- monoclinic HfO2, nearest-neighbor Sc_Hf–Si_Hf pair, charge -2, spin 1/2, about C1 symmetry, nucleus: O with 3 Hf at 2.07 to 2.13 Å, 2.8 Å from the atom with the most spin: PBEsol on HSE06 geometries isotropic ¹⁷O hyperfine coupling a -39.5 MHz, axial ¹⁷O hyperfine coupling b (A∥ = a + 2b) -3.97 MHz, quadrupole coupling eQVzz/h of ¹⁷O 0.77 MHz, net spin on the atom (in its Voronoi cell) 0.049 electrons
- F-43m InSb host with tin incorporated at 3.12% of the antimony lattice positions (4.5×10²⁰ cm⁻³), periodic doping, neutral charge state, lattice vectors held at pristine r2SCAN+rVV10 values, SOC off: r2SCAN meta-GGA (remark: not checked against measurements) Fermi level below the valence band edge (undoped host with as many holes in jellium) 0.199 eV
- amorphous In-Ga-Zn-O (In:Ga:Zn = 4:2:3), O atom (bonded to 1 In, 1 Ga and 1 Zn; 2.69 Å from the defect) at interstitial H (charge -1; as H on metal; nearest metals Zn at 1.6 Å, In at 2.0 Å, Zn at 2.7 Å, Zn at 2.8 Å and Zn at 3.1 Å): r2SCAN meta-GGA (remark: such values missed their lab check; a learned potential made the glass; usually not the lowest form at this charge; includes a lasting rearrangement of the glass; the sign means little, as η is near 1) quadrupole coupling C_Q of ¹⁷O 4.47 MHz, field-gradient asymmetry η 0.96
- reaction Rh(acac)(cod)* → Rh(acac)* + cod* on Rh(211) precovered with 7.9 O per nm², 1.78 nm² cell, acac: acetylacetonate, cod: 1,5-cyclooctadiene: r2SCAN+rVV10//rev-vdW-DF2 (remark: the same calculation in rev-vdW-DF2 missed its lab check on clean surfaces' barriers; the surface itself rearranges; the clean surface was searched harder than the layer; DFT didn't follow the whole path; the slab's lower magnetic state isn't used; it binds differently on the clean surface) energy of the transition state less that on the clean surface, both relative to the gas 2.97 eV
- Zr adatom on a free-standing 1H-WS2 monolayer with two neighbouring V_S2 column vacancies, top and bottom S missing in each: r2SCAN+rVV10 (remark: not checked against measurements; a trap on the path costs more to leave; leaving the opening costs more) barrier to pass through the sheet from where it lands 3.36 eV
- dissociation of adsorbed H2O into adsorbed OH and H on Mo(321) with 2.4 preadsorbed Cp ligands per nm², 1.67 nm² of surface per periodic cell: rev-vdW-DF2 (remark: the layer has a lower arrangement that the search missed) O-H distance in the transition state (breaking bond) 1.34 Å, magnitude of the transition state's imaginary frequency (rigid slab) 1258 cm-1, net Bader charge on the adsorbate in the transition state -0.51 e, zero-point correction to the forward barrier -0.19 eV
- amorphous-phase Hf2Si2O5N2, reaction Si-O + HCl → Si-Cl + H-O of one molecule with one Si-O bond, one typical site, d(Si–O) = 1.7 Å, attacked Si bound to 3 O + 1 N, leaving O to 2 Si + 1 Hf, ∠(attacked–leaving–neighbor) = 121°, 127°: PBE0-D3(BJ) on r2SCAN+rVV10 geometries (remark: a learned potential made the glass; the molecule splits at another bond first) computed gap of the cell at Γ (in the product) 4.92 eV
- pristine cobalt (0001) substrate, Cl atom (bonded to 3 Co of the surface) of the adsorbed product of the step TiCl4 → TiCl3* + Cl*, surface coverage 1.19 nm⁻²: r2SCAN ΔSCF on r2SCAN+rVV10 geometries (remark: not checked against measurements; the product may have lower forms) core-level Cl 2p3/2 binding-energy shift (relative to Cl bonded to Ti in gaseous TiCl4, after adding the adsorbate-free surface's work function) -2.38 eV, initial-state part of the Cl 2p3/2 shift (relative to Cl bonded to Ti in gaseous TiCl4, after adding the adsorbate-free surface's work function) 0.28 eV, final-state (screening) part of the Cl 2p3/2 shift (relative to Cl bonded to Ti in gaseous TiCl4, after adding the adsorbate-free surface's work function) -2.66 eV
- (0001) surface of β-Si3N4 covered with NH2 (6.0 nm⁻²) and NH (6.0 nm⁻²), reaction N-H* + Ge(OMe)4 → N-Ge(OMe)3* + MeOH (first ligand exchange), calculated in a cell of 1.50 square nanometers: transition-state theory on HSE06-D3(BJ)//r2SCAN+rVV10 with a ωB97M-V cluster correction (remark: r2SCAN+rVV10 missed its lab check on barriers) log10 of the rate constant of crossing the barrier in s⁻¹ (from the adsorbed state, 100 °C) 4.8, log10 of the rate constant of crossing the barrier in s⁻¹ (from the adsorbed state, 200 °C) 6.6, log10 of the rate constant of crossing the barrier in s⁻¹ (from the adsorbed state, 300 °C) 7.7, log10 of the rate constant of crossing the barrier in s⁻¹ (from the adsorbed state, 400 °C) 8.6
- interstitial C close to the interface of a nitrided SiO2 layer on 4H-SiC(11-20), 0.9 Å into 4H-SiC from interface 2, bonded to 1 C + 2 Si at charge +2 and to 4 Si at charge -2: r2SCAN meta-GGA (remark: one site in one model; the defect moves or rebonds away from this site; not converged with the cell's size; the same calculation in HSE06 missed its lab check) transition level above valence band of 4H-SiC (0/-2) 1.78 eV
- the gas-phase protolysis GeH3OH + H2O → GeH2(OH)2 + H2: PBE0-D3(BJ)//ωB97X-D3(BJ) (remark: the same calculation in ωB97M-V missed its lab check on activation energies) activation enthalpy at 298 K (from separated reactants, singlet path) 148.5 kJ/mol
- HCOOH(ads) → COOH(ads) + H(ads) on Ir(111) at a CO precoverage of 7.8 nm⁻², 1.03 nm² of surface per periodic cell: harmonic transition-state theory on RPBE//rev-vdW-DF2 (remark: the layer rearranges into a higher form than its reference, and a lower one may exist; the saddle is mainly another motion than the bond's breaking) log10 of the backward rate constant in s⁻¹ (300 °C, per site at unit coverages) 3.9
- aqueous F⁻ cleavage of the B-N bond of the B(NH2)2-NHB(NH2)2 cluster, a model of boron nitride, with 3 extra explicit water molecules and 1 M etchant, via an associative route: r2SCAN-D4/SMD//B3LYP-D4 (remark: this method missed its lab check) Gibbs energy of the reactant complex relative to the separated reactants (25 °C) 26.9 kJ/mol, Gibbs energy of the first transition state relative to the separated reactants (B-F forms, 25 °C) 93.2 kJ/mol, Gibbs energy of the first intermediate relative to the separated reactants (adduct, 25 °C) 73.0 kJ/mol, Gibbs energy of the second transition state relative to the separated reactants (H transfer, 25 °C) 87.6 kJ/mol, Gibbs energy of the second intermediate relative to the separated reactants (adduct, 25 °C) 91.7 kJ/mol, Gibbs energy of the third transition state relative to the separated reactants (B-N breaks, 25 °C) 110.0 kJ/mol
- 4H-SiC(11-20), clean before adsorbing 14.9 O nm⁻², simulation cell with a 1.07 nm² cross-section parallel to the surface: RPBE//r2SCAN+rVV10 (remark: a lower structure may exist; a rebuilt layer, which a real surface needn't reach; r2SCAN+rVV10 missed its lab check on level shifts) shift of the vacuum level from the unmodified surface (against the potential deep in the slab) 0.76 eV
- layered hexagonal Al0.75Sc0.25N, held flat, with Hf substituted on 6.25% of cation sites and 2.08% of cation sites left vacant for charge compensation, in-plane lattice fixed to that of wurtzite (0001) at -2% biaxial strain, one Al32Sc12Hf3N48 special quasirandom structure: HSE06 on r2SCAN+rVV10 geometries (remark: not checked against measurements) energy relative to the wurtzite film 316.3 meV per formula unit
- the aqueous cleavage of the Si-C bond of Si(OH)3-CH3 (a cluster model of a low-k organosilicate) by acid hydrolysis with H3O⁺, 1 further explicit water, etchant at 1 mol/L, an alternative to the lowest path found, direct path with no adduct: ωB97M-V/SMD//B3LYP-D4 (remark: this method missed its lab check; with so few waters the barrier may be far off) Gibbs energy barrier at 25 °C (largest rise from the reactants or any minimum reached first) 165.4 kJ/mol
- hydroxylated anatase TiO2(001) surface (4.7 terminal OH/nm²), surface Ti atom (bonded to 5 O, and to O of the adsorbate; 1.5 Å below the adsorbate-free surface's top heavy atom) beside the adsorbed product of the step O-H* + Ti(OEt)4 → O-Ti(OEt)3* + EtOH, surface coverage 0.78 nm⁻²: HSE06 ΔSCF on r2SCAN+rVV10 geometries (remark: its lab check passed, but had no case like this; the real surface's full reconstruction is left out; the product may have lower forms; less sure for a transition metal in a compound) core-level Ti 2p3/2 binding-energy shift (relative to the substrate's own line) -0.17 eV
- α-quartz GeO2, nearest-neighbor Al_Ge–Al_Ge pair, charge -1, spin 1/2, about C1 symmetry, nucleus: O with 2 Al at 1.83 to 1.84 Å, with the most spin: HSE06 hybrid DFT isotropic ¹⁷O hyperfine coupling a -46.8 MHz, axial ¹⁷O hyperfine coupling b (A∥ = a + 2b) -132 MHz, quadrupole coupling eQVzz/h of ¹⁷O -15.4 MHz, field-gradient asymmetry η 0.34, net spin on the atom (in its Voronoi cell) 0.899 electrons, net s spin on the atom (in its PAW sphere) 0.012 electrons
- pristine Ru(0001) slab, band of the C-C stretch of CH bonded to two C and Ru (mixed with the bend of CH bonded to two C and Ru; the highest in wavenumber of 4 such; one mode per cell) at the reacting site after the step C5H5* → C5H4* + H* (earlier: Cp is adsorbed alone), cell covering 1.0 square nanometres: r2SCAN+rVV10 (remark: the product may have lower forms) mean length of the stretching bonds 1.416 Å, Cartesian force constant between the bond's two atoms (along the bond) 28.6 eV/Å², share of the named motion in the band 56 %
- amorphous In-Ga-Zn-O (In:Ga:Zn = 5:1:3), O atom (neighbours Zn at 1.98 Å (which has 4 O), In at 2.19 Å (5 O), In at 2.30 Å (4 O), In at 2.34 Å (6 O); 3.65 Å from the defect) at an O vacancy (charge 0; the missing O was bonded to 2 In and 2 Zn; nearest metals Zn at 1.5 Å, In at 1.9 Å, In at 2.0 Å, Zn at 2.9 Å and Zn at 3.5 Å): HSE06 on r2SCAN geometries (remark: such values missed their lab check; a learned potential made the glass; the structure isn't a minimum in HSE06; the sign means little, as η is near 1) quadrupole coupling C_Q of ¹⁷O 3.09 MHz, field-gradient asymmetry η 0.99
- initially clean Si(100)-p(2×2) buckled-dimer surface with Cl at a coverage of 10.2 × 10¹⁴ cm⁻², one impact of a neutral 50 eV Ar atom, normal incidence, aimed at a point 0.1 Å from the middle of the widest gap between the top atoms, trajectory passing 0.29 Å from Cl 1.1 Å below the top and 0.60 Å from Si 3.0 Å below the top, slab at 0 K, at peak force on the projectile: r2SCAN meta-GGA (remark: not checked against measurements; one trajectory, not a mean) potential energy (relative to the slab at rest and the projectile far away) 25.44 eV
- LaF3 in its bulk form in P-3c1, etch reaction LaF3(s) + 3 CF3COOH(g) → La(CF3COO)3(g) + 3 HF(g): rev-vdW-DF2//r2SCAN+rVV10 (remark: only r2SCAN+rVV10 has a lab check's verdict) overall reaction energy per atom removed 3.73 eV
- α-Al2O3, nearest-neighbor Ge_Al–Zn_Al pair, charge +1, spin 1/2, about C1 symmetry, nucleus: Zn with 6 O at 1.92 to 2.18 Å, part of the defect, 2.08 Å from the atom with the most spin: HSE06 hybrid DFT (remark: the isotropic part lacks core polarization) isotropic ⁶⁷Zn hyperfine coupling a -71.5 MHz, axial ⁶⁷Zn hyperfine coupling b (A∥ = a + 2b) -18.8 MHz
- rutile-phase TiO2 containing 4 Zn and 8 Sb in place of Ti atoms per 12 formula units, lowest-energy arrangement identified, zero stress, space group P42/mnm: r2SCAN+rVV10 (remark: not checked against measurements) effective coordination number of Zn 6, largest displacement of Zn from its ideal site 0.00 Å, largest displacement of O from its ideal site 0.06 Å